Ga-doped Ge (10^15.2 cm⁻³) grown at 900 °C by VASP (PBEsol with hybrid band edges) => log₁₀(p/cm⁻³) 15.20, acceptor transition level relative to the VBM 0.00817 eV, log10 concentration at the solubility limit (at./cm³) 20.67, thermodynamic supersaturation -1.89 eV
Rb$_2$B$_4$N$_4$S (P6$_3$/mmc, hexagonal) by DFT-HSE06 => calculated band gap E$_g$ 2.28 eV
La$_2$ZnPtO$_6$ (R-3, rhombohedral) by DFT-r2SCAN => ΔH$_f$ -2.45 eV atom⁻¹
4H-SiC grown at T = 1600 °C with anion share 1 and doped with Al to 10^18.3 cm^-3 by our DFT code (r2SCAN) => log₁₀(p/cm⁻³) 17.67, acceptor transition level relative to the VBM 0.160 eV, thermodynamic supersaturation -1.22 eV
GaAs: GaAs with 3 As added, in charge state −1, structure 1abea5 by our DFT code (PBEsol) => net change in energy since the start 0.38 eV
SiO$_2$ cancrinite framework at a temperature of 365 K and a pressure of 3 bar, Xe alone by our DFT code (rVV10) => heat of adsorption 38.8 kJ/mol, intracrystal diffusional barrier 0.0987 RT, log10 of the Henry adsorption constant in mmol/(g bar) 1.72
MgAl2Te4 (R-3m) by r2SCAN+rVV10 => V/N 30.8 Å^3/atom
TlCu$_4$Ga$_3$Cl$_{16}$ (C222, orthorhombic) by PBE0 => V/N 28.1 Å^3/atom
SrNbB$_4$ (P6/mmm, hexagonal) by DFT-PBE => total magnetic moment per atom 0.00 μB per atom
La$_3$Fe$_2$Si$_2$P (I4/mmm, tetragonal) by DFT-r2SCAN => V/N 23.3 Å^3/atom
Rh$_6$SiAsP (I4mm, tetragonal) by DFT-r2SCAN => ΔH$_f$ -0.71 eV atom⁻¹
Hf2Bi (C2/m), (001) surface by r2SCAN+rVV10 => work function φ 3.77 eV
LaCoGaGe$_2$ (I4mm, tetragonal) by DFT-r2SCAN => density 7.40 g cm⁻³, decomposition energy ΔE$_d$ (compound minus competing phases) 10 meV atom⁻¹, atomisation energy per atom 4.42 eV atom⁻¹, density of states at the Fermi energy 0.34 per eV per atom
HO–Si(O)–Si–F surface dimer by Quantum ESPRESSO (PBE, equivalent core) => Si 2p CLS (left atom) 1.23 eV
SmPt₂Si₂ (P4/nmm, no. 129) by DFT-r2SCAN => ΔH$_f$ -1.19 eV atom⁻¹
Ga$_3$InSb$_4$ deformed to −0.8% strain by golden rule with model ε(q) on k·p from HSE with spin-orbit coupling, exact exchange interpolated by composition => log10 of the direct hole Auger coefficient C$_p$ -27.35 cm⁶/s